ωB97M-V//ωB97X-D3(BJ) predicts that the gas-phase dissociative ionization e⁻ + SiEt(NMe2)2 → SiEt(NMe2)⁺ + NMe2 + 2 e⁻ (remark: not checked against measurements) has a thermodynamic threshold (T = 0 K) of 9.63 eV. B2GP-PLYP-D3(BJ)//ωB97X-D3(BJ) predicts that the gas-phase electron-impact dissociative ionization e + SiFBr3 → SiBr3⁺ + F + 2e (remark: not checked against measurements) has a thermodynamic threshold (T = 0 K) of 13.88 eV. PBE0-D3(BJ)//ωB97X-D3(BJ) predicts that the gas-phase dissociative ionization e⁻ + TaOF → TaF⁺ + O + 2 e⁻ (remark: not checked against measurements) has a thermodynamic threshold (T = 0 K) of 15.27 eV. PBE0-D3(BJ)//ωB97X-D3(BJ) gives the gas-phase dissociative electron attachment e⁻ + SnH2(NCMe) → SnH2⁻ + MeCN (NCMe: acetonitrile) (remark: not checked against measurements) a thermodynamic threshold (T = 0 K) of -0.60 eV. B2GP-PLYP-D3(BJ)//ωB97X-D3(BJ) predicts that the gas-phase dissociative electron attachment e⁻ + MoO2H → Mo(O)H + O⁻ (remark: not checked against measurements) has a thermodynamic threshold (T = 0 K) of 5.36 eV. CCSD(T)//ωB97X-D3(BJ) gives the process e⁻ + IrCl3(OH) → IrCl3 + OH⁻ (dissociative attachment, gas phase) (remark: not checked against measurements) a thermodynamic threshold (T = 0 K) of 0.71 eV. ωB97M-V//ωB97X-D3(BJ) predicts that the reaction SiH2(CH=CH2)(g) + e⁻ → SiH2(g) + C2H3⁻(g) (remark: not checked against measurements) has a thermodynamic threshold (T = 0 K) of 2.39 eV. B2GP-PLYP-D3(BJ)//ωB97X-D3(BJ) gives the gas-phase dissociative ionization e⁻ + tBuNHNH2 → (CH3)2CNHNH2⁺ + CH3 + 2 e⁻ (parent molecule: tert-butylhydrazine) (remark: this method's mean absolute error is over its lab check's limit) a thermodynamic threshold (T = 0 K) of 8.40 eV. CCSD(T)//ωB97X-D3(BJ) predicts that the gas-phase dissociative ionization e⁻ + PS → P + S⁺ + 2 e⁻ (remark: not checked against measurements) has a thermodynamic threshold (T = 0 K) of 14.58 eV. CCSD(T)//ωB97X-D3(BJ) predicts that the polar dissociation of an isolated AlHCl molecule to AlH⁺ and Cl⁻ by electron impact (remark: not checked against measurements) has a thermodynamic threshold (T = 0 K) of 8.36 eV. CCSD(T)//ωB97X-D3(BJ) gives the gas-phase dissociative ionization e⁻ + GaMe(CF3) → Ga(CF3) + CH3⁺ + 2 e⁻ (remark: not checked against measurements) a thermodynamic threshold (T = 0 K) of 11.07 eV. ωB97M-V//ωB97X-D3(BJ) gives the gas-phase reaction e + TiHCl → TiH + Cl⁺ + 2e (remark: not checked against measurements) a thermodynamic threshold (T = 0 K) of 17.89 eV. r2SCAN-D4//ωB97X-D3(BJ) predicts that the gas-phase dissociative electron attachment e⁻ + WO2(NMe2) → WO2⁻ + NMe2 (remark: not checked against measurements) has a thermodynamic threshold (T = 0 K) of 2.16 eV. ωB97M-V//ωB97X-D3(BJ) predicts that the gas-phase dissociative ionization e⁻ + Ta(SiMe3)F4 → Ta(SiMe3)F3 + F⁺ + 2 e⁻ (remark: not checked against measurements) has a thermodynamic threshold (T = 0 K) of 23.51 eV. r2SCAN-D4//ωB97X-D3(BJ) predicts that the gas-phase DEA reaction SbF5 + e⁻ → SbF4⁻ + F (remark: not checked against measurements) has a thermodynamic threshold (T = 0 K) of -0.32 eV. B2GP-PLYP-D3(BJ)//ωB97X-D3(BJ) gives the gas-phase dissociative ionization e⁻ + SnCl2(NMe2)2 → SnCl(NMe2)2 + Cl⁺ + 2 e⁻ (remark: not checked against measurements) a thermodynamic threshold (T = 0 K) of 16.49 eV.